DFT results

| formula | space group | system | functional | result |
|---|---|---|---|---|
| calcium cadmium aluminum arsenide Ca$_2$Cd$_2$AlAs | P$\bar{6}$, No. 174 | (0001) biaxial strain, ε = +1% | DFT (PBEsol) | DOS near E$_F$ (about ±0.4 eV) 0.298 states/eV per atom; elastic strain energy 1.008 meV/atom; average in-plane stress (σ$_{xx}$ + σ$_{yy}$)/2 (tensile > 0) 0.730 GPa |
| tantalum tungsten molybdenum carbide TaW$_2$Mo$_2$C$_5$ | P$\bar{6}$m2, No. 187 | P$\bar{6}$m2 ordering, 7% unlike pairs | r2SCAN meta-GGA | DOS near E$_F$ (about ±0.4 eV) 0.278 states/eV per atom |
| TaNb3N4 | C2 | C2 order with 50% unlike pairs | DFT (PBE) | DOS near E$_F$ (about ±0.4 eV) 0.109 states/eV per atom |
| Mg-Pt compound Mg$_2$Pt | P6$_2$22, No. 180 | (10$\bar{1}$0) biaxial strain, ε = -1% | WC | DOS near E$_F$ (about ±0.4 eV) 0.332 states/eV per atom |